Simulation summary

With transition-state theory on r2SCAN+rVV10 (no better than guessing on published processes), we obtain for the initial uptake of RuO4 after the inhibitor CF3COOH (100 Pa; a layer with a one-molecule gap in each cell wherever it stays) on clean Ru(0001) vs. SiOCH modelled as methylated a-SiO2 with 2.8 Si-CH3/nm² and 1.4 OH/nm² (precursor pressure of 10 Pa) (remark: this method missed its lab check on sticking probabilities; first steps on ideal surfaces, not a film's selectivity; one patch of a glass that a learned potential made; the slab may have a lower form; this approach missed its lab check on selectivity) a log10 of the uptake rate on Ru(0001) over that on SiOCH (150 °C) of 3.9.